Computed values

| Compound | Space group | Theory | Real part of the dielectric function at 633 nm | Optical dielectric constant (imaginary part, 633 nm) |
|---|---|---|---|---|
| LaMgIn6 | P4/mmm | r2SCAN meta-GGA | -27 | 19 |